Simulation summary

Task: estimate the r2SCAN-D4/SMD//B3LYP-D4 with 12 explicit outer waters result for the aqueous complex-formation reaction Cu(H₂O)₄⁺ + C₆H₁₂NO₄⁻ = Cu(C₆H₁₂NO₄)(H₂O)⁰ + 3 H₂O (ligand, in any protonation state: bicinate) (remark: the same calculation in ωB97M-V/SMD missed its lab check; the method's mean absolute error on like measurements is 1.9 log units).
Answer: binding constant expressed as log10 K at 25 °C 6.5

Task: estimate the r2SCAN-D4/SMD//B3LYP-D4 with 12 explicit outer waters result for the displacement of 3 H₂O from aqueous [Fe(H₂O)₆]³⁺ by one C₄H₅NO₄²⁻ ion to form [Fe(C₄H₅NO₄)(H₂O)₃]⁺ (ligand, in any protonation state: iminodiacetate) (remark: the same calculation in ωB97M-V/SMD missed its lab check; the method's mean absolute error on like measurements is 1.9 log units; a structure keeps a stray imaginary mode).
Answer: binding constant expressed as log10 K at 25 °C 19.0

Task: estimate the ωB97M-V/SMD//B3LYP-D4 with no outer waters result for the aqueous equilibrium [GeF3]⁻ + F⁻ ⇌ [GeF4]²⁻ (remark: this method missed its lab check; the method's mean absolute error on like measurements is 8.1 log units).
Answer: binding constant expressed as log10 K at 25 °C -2.7 and standard Gibbs free energy change for the reaction at 25 °C 15.5 kJ/mol

Task: estimate the PBE0-D3(BJ)/SMD//B3LYP-D4 with no outer waters result for the aqueous equilibrium [Y(H2O)8]³⁺ + C2H4O7P2⁴⁻ ⇌ [Y(C2H5O7P2)(OH)(H2O)6]⁻ + H2O (ligand, in any protonation state: 1-hydroxyethane-1,1-diphosphonate) (remark: the same calculation in ωB97M-V/SMD missed its lab check; the method's mean absolute error on like measurements is 8.8 log units).
Answer: binding constant expressed as log10 K at 25 °C 30.0

Q: What does r2SCAN-D4/SMD//B3LYP-D4 with no outer waters give for the displacement of 2 H₂O from [Ru(H₂O)₆]²⁺(aq) by C₃H₂O₄²⁻(aq) to form [Ru(C₃H₂O₄)(H₂O)₄](aq) (ligand, in any protonation state: malonate) (remark: the same calculation in ωB97M-V/SMD missed its lab check; the method's mean absolute error on like measurements is 8.8 log units)?
A: The binding constant expressed as log10 K at 25 °C is 17.6.

Q: What does ωB97M-V/SMD//B3LYP-D4 with 12 explicit outer waters give for [Au(H₂O)₄]^3+ + C₅H₇O₂^- <=> [Au(C₅H₇O₂)(H₂O)₃]^2+ + H₂O (aqueous) (ligand, in any protonation state: acetylacetonate) (remark: this method missed its lab check; the method's mean absolute error on like measurements is 1.8 log units)?
A: The binding constant expressed as log10 K at 25 °C is 24.1 and the standard Gibbs free energy change for the reaction at 25 °C is -137.7 kJ/mol.

Task: estimate the ωB97M-V/C-PCM//B3LYP-D4 with no outer waters result for the aqueous equilibrium [Mo(H2O)6]³⁺ + Cl⁻ ⇌ [MoCl(H2O)5]²⁺ + H2O (remark: the same calculation in ωB97M-V/SMD missed its lab check).
Answer: binding constant expressed as log10 K at 25 °C 12.7

Task: estimate the LC-ωPBE-D3(BJ)/SMD//B3LYP-D4 with no outer waters result for [Ga(H₂O)₆]^3+ + C₆H₅O^- <=> [Ga(C₆H₅O)(H₂O)₅]^2+ + H₂O (aqueous) (ligand, in any protonation state: phenolate) (remark: the same calculation in ωB97M-V/SMD missed its lab check; the method's mean absolute error on like measurements is 8.8 log units).
Answer: binding constant expressed as log10 K at 25 °C 17.3

Task: estimate the DLPNO-CCSD(T)/CBS//B3LYP-D4 plus ωB97M-V/SMD solvation with no outer waters result for the reaction [In(H₂O)₆]³⁺ + C₃H₅O₃⁻ ⇌ [In(C₃H₅O₃)(H₂O)₄]²⁺ + 2 H₂O in aqueous solution (ligand, in any protonation state: L-lactate) (remark: the same calculation in ωB97M-V/SMD missed its lab check; the method's mean absolute error on like measurements is 9.5 log units).
Answer: binding constant expressed as log10 K at 25 °C 11.5

Q: What does r2SCAN-D4/SMD//B3LYP-D4 with no outer waters give for the displacement of 2 H₂O from aqueous [Fe(H₂O)₆]³⁺ by one C₂O₄²⁻ ion to form [Fe(C₂O₄)(H₂O)₄]⁺ (ligand, in any protonation state: oxalate) (remark: the same calculation in ωB97M-V/SMD missed its lab check; the method's mean absolute error on like measurements is 8.8 log units)?
A: The binding constant expressed as log10 K at 25 °C is 28.5.

Task: estimate the ωB97M-V/SMD//B3LYP-D4 with no outer waters result for the ligand exchange [Ni(H₂O)₆]²⁺ + C₅H₇O₂⁻ ⇄ [Ni(C₅H₇O₂)(H₂O)₄]⁺ + 2 H₂O in aqueous medium (ligand, in any protonation state: acetylacetonate) (remark: this method missed its lab check; the method's mean absolute error on like measurements is 8.1 log units).
Answer: binding constant expressed as log10 K at 25 °C 16.3 and standard Gibbs free energy change for the reaction at 25 °C -93.3 kJ/mol

Q: What does LC-ωPBE-D3(BJ)/SMD//B3LYP-D4 with no outer waters give for the displacement of one H₂O from [Ru(H₂O)₆]²⁺(aq) by C₂H₃O₂⁻(aq) to form [Ru(C₂H₃O₂)(H₂O)₅]⁺(aq) (ligand, in any protonation state: acetate) (remark: the same calculation in ωB97M-V/SMD missed its lab check; the method's mean absolute error on like measurements is 8.8 log units)?
A: The binding constant expressed as log10 K at 25 °C is 8.0.

Q: What does PBE0-D3(BJ)/SMD//B3LYP-D4 with 12 explicit outer waters give for the aqueous equilibrium [Ni(H2O)6]²⁺ + C2H3N ⇌ [Ni(C2H3N)(H2O)5]²⁺ + H2O (ligand, in any protonation state: acetonitrile) (remark: the same calculation in ωB97M-V/SMD missed its lab check; the method's mean absolute error on like measurements is 2.2 log units)?
A: The binding constant expressed as log10 K at 25 °C is 5.5.

Task: estimate the PBE0-D3(BJ)/SMD//B3LYP-D4 with no outer waters result for the aqueous equilibrium [Cd(H2O)7]²⁺ + F⁻ ⇌ [CdF(H2O)5]⁺ + 2 H2O (remark: the same calculation in ωB97M-V/SMD missed its lab check; the method's mean absolute error on like measurements is 8.8 log units).
Answer: binding constant expressed as log10 K at 25 °C 13.7

Q: What does PBE0-D3(BJ)/SMD//B3LYP-D4 with 12 explicit outer waters give for the aqueous 1:1 reaction of [Al(H₂O)₆]³⁺ with the C₄H₄O₄²⁻ anion yielding [Al(C₄H₄O₄)(H₂O)₅]⁺ plus H₂O (ligand, in any protonation state: succinate) (remark: the same calculation in ωB97M-V/SMD missed its lab check; the method's mean absolute error on like measurements is 2.2 log units)?
A: The binding constant expressed as log10 K at 25 °C is 6.8.

Task: estimate the PBE0-D3(BJ)/SMD//B3LYP-D4 with no outer waters result for the aqueous equilibrium [Co(C2H7NO)(H2O)4]²⁺ + C2H7NO ⇌ [Co(C2H7NO)2(H2O)2]²⁺ + 2 H2O (ligand, in any protonation state: ethanolamine) (remark: the same calculation in ωB97M-V/SMD missed its lab check; the method's mean absolute error on like measurements is 8.8 log units).
Answer: binding constant expressed as log10 K at 25 °C 6.3

Task: estimate the LC-ωPBE-D3(BJ)/SMD//B3LYP-D4 with no outer waters result for the aqueous equilibrium [Ce(H2O)9]⁴⁺ + C2H6O7P2²⁻ ⇌ [Ce(C2H6O7P2)(H2O)7]²⁺ + 2 H2O (ligand, in any protonation state: 1-hydroxyethane-1,1-diphosphonate) (remark: the same calculation in ωB97M-V/SMD missed its lab check; the method's mean absolute error on like measurements is 8.8 log units).
Answer: binding constant expressed as log10 K at 25 °C 30.2

Task: estimate the DLPNO-CCSD(T)/CBS//B3LYP-D4 plus ωB97M-V/SMD solvation with no outer waters result for the aqueous equilibrium [Zr(H2O)8]⁴⁺ + Cl⁻ ⇌ [ZrCl(H2O)7]³⁺ + H2O (remark: the same calculation in ωB97M-V/SMD missed its lab check; the method's mean absolute error on like measurements is 9.5 log units).
Answer: binding constant expressed as log10 K at 25 °C 10.7

Q: What does r2SCAN-D4/SMD//B3LYP-D4 with no outer waters give for the reaction [VF₂(H₂O)₄]⁺ + F⁻ ⇌ [VF₃(H₂O)₃] + H₂O in aqueous solution (remark: the same calculation in ωB97M-V/SMD missed its lab check; the method's mean absolute error on like measurements is 8.8 log units)?
A: The binding constant expressed as log10 K at 25 °C is 20.2.

Task: estimate the ωB97M-V/SMD//B3LYP-D4 with no outer waters result for the binding of C₃H₂O₄²⁻ to [Ni(C₃H₂O₄)(H₂O)₄] in water to give [Ni(C₃H₂O₄)₂(H₂O)₂]²⁻ and 2 H₂O (ligand, in any protonation state: malonate) (remark: this method missed its lab check; the method's mean absolute error on like measurements is 8.1 log units).
Answer: binding constant expressed as log10 K at 25 °C 9.8 and standard Gibbs free energy change for the reaction at 25 °C -56.1 kJ/mol

Task: estimate the r2SCAN-D4/SMD//B3LYP-D4 with no outer waters result for the binding of Cl⁻ to [PtCl₅(H₂O)]⁻ in water to give [PtCl₆]²⁻ and H₂O (remark: the same calculation in ωB97M-V/SMD missed its lab check; the method's mean absolute error on like measurements is 8.8 log units).
Answer: binding constant expressed as log10 K at 25 °C 9.0

Q: What does ωB97M-V/SMD//B3LYP-D4 with 12 explicit outer waters give for the reaction [Ru(H₂O)₆]³⁺ + C₂H₃O₃⁻ ⇌ [Ru(C₂H₃O₃)(H₂O)₄]²⁺ + 2 H₂O in aqueous solution (ligand, in any protonation state: glycolate) (remark: this method missed its lab check; the method's mean absolute error on like measurements is 1.8 log units)?
A: The binding constant expressed as log10 K at 25 °C is 5.7 and the standard Gibbs free energy change for the reaction at 25 °C is -32.7 kJ/mol.

Q: What does r2SCAN-D4/SMD//B3LYP-D4 with no outer waters give for the aqueous equilibrium [Ru(C2H8N2)(H2O)4]³⁺ + C2H8N2 ⇌ [Ru(C2H8N2)2(H2O)2]³⁺ + 2 H2O (ligand, in any protonation state: ethylenediamine) (remark: the same calculation in ωB97M-V/SMD missed its lab check; the method's mean absolute error on like measurements is 8.8 log units)?
A: The binding constant expressed as log10 K at 25 °C is 23.6.

Task: estimate the ωB97M-V/SMD//B3LYP-D4 with 12 explicit outer waters result for the ligand exchange [Co(H₂O)₆]²⁺ + C₂H₄NO₂⁻ ⇄ [Co(C₂H₄NO₂)(H₂O)₄]⁺ + 2 H₂O in aqueous medium (ligand, in any protonation state: glycinate) (remark: this method missed its lab check; the method's mean absolute error on like measurements is 1.8 log units).
Answer: binding constant expressed as log10 K at 25 °C 6.7 and standard Gibbs free energy change for the reaction at 25 °C -38.0 kJ/mol

Q: What does ωB97M-V/SMD//B3LYP-D4 with 12 explicit outer waters give for the complex formation step C₂H₃N₃ + [Fe(C₂H₃N₃)(H₂O)₅]³⁺ ⇌ [Fe(C₂H₃N₃)₂(H₂O)₄]³⁺ + H₂O in aqueous medium (ligand, in any protonation state: 1,2,4-triazole) (remark: this method missed its lab check; the method's mean absolute error on like measurements is 1.8 log units)?
A: The binding constant expressed as log10 K at 25 °C is -0.4 and the standard Gibbs free energy change for the reaction at 25 °C is 2.2 kJ/mol.

Q: What does PBE0-D3(BJ)/SMD//B3LYP-D4 with no outer waters give for the aqueous equilibrium [Sr(H2O)9]²⁺ + C2O4²⁻ ⇌ [Sr(C2O4)(H2O)6] + 3 H2O (ligand, in any protonation state: oxalate) (remark: the same calculation in ωB97M-V/SMD missed its lab check; the method's mean absolute error on like measurements is 8.8 log units)?
A: The binding constant expressed as log10 K at 25 °C is 7.9.

Q: What does r2SCAN-D4/SMD//B3LYP-D4 with 12 explicit outer waters give for the aqueous equilibrium [Co(H2O)6]³⁺ + C4H4O6²⁻ ⇌ [Co(C4H4O6)(H2O)4]⁺ + 2 H2O (ligand, in any protonation state: L-tartrate) (remark: the same calculation in ωB97M-V/SMD missed its lab check; the method's mean absolute error on like measurements is 1.9 log units)?
A: The binding constant expressed as log10 K at 25 °C is 14.1.

Q: What does r2SCAN-D4/SMD//B3LYP-D4 with no outer waters give for [In(H₂O)₆]^3+ + C₆H₅O^- <=> [In(C₆H₅O)(H₂O)₅]^2+ + H₂O (aqueous) (ligand, in any protonation state: phenolate) (remark: the same calculation in ωB97M-V/SMD missed its lab check; the method's mean absolute error on like measurements is 8.8 log units)?
A: The binding constant expressed as log10 K at 25 °C is 14.5.

Task: estimate the ωB97M-V/C-PCM//B3LYP-D4 with no outer waters result for the reaction [Bi(H₂O)₈]³⁺ + CH₂N₅⁻ ⇌ [Bi(CH₃N₅)(OH)(H₂O)₅]²⁺ + 2 H₂O in aqueous solution (ligand, in any protonation state: 5-aminotetrazolate) (remark: the same calculation in ωB97M-V/SMD missed its lab check).
Answer: binding constant expressed as log10 K at 25 °C 16.7

Task: estimate the LC-ωPBE-D3(BJ)/SMD//B3LYP-D4 with no outer waters result for the aqueous equilibrium [Ni(H2O)6]²⁺ + NH3 ⇌ [Ni(NH3)(H2O)5]²⁺ + H2O (remark: the same calculation in ωB97M-V/SMD missed its lab check; the method's mean absolute error on like measurements is 8.8 log units).
Answer: binding constant expressed as log10 K at 25 °C 7.9

Task: estimate the r2SCAN-D4/SMD//B3LYP-D4 with 12 explicit outer waters result for the aqueous 1:1 reaction of [In(H₂O)₆]³⁺ with the C₄H₄O₄²⁻ anion yielding [In(C₄H₄O₄)(H₂O)₅]⁺ plus H₂O (ligand, in any protonation state: succinate) (remark: the same calculation in ωB97M-V/SMD missed its lab check; the method's mean absolute error on like measurements is 1.9 log units).
Answer: binding constant expressed as log10 K at 25 °C 9.0

Task: estimate the r2SCAN-D4/SMD//B3LYP-D4 with no outer waters result for the displacement of 2 H₂O from [Zn(H₂O)₆]²⁺(aq) by C₆H₄O₂²⁻(aq) to form [Zn(C₆H₄O₂)(H₂O)₄](aq) (ligand, in any protonation state: catecholate) (remark: the same calculation in ωB97M-V/SMD missed its lab check; the method's mean absolute error on like measurements is 8.8 log units).
Answer: binding constant expressed as log10 K at 25 °C 23.7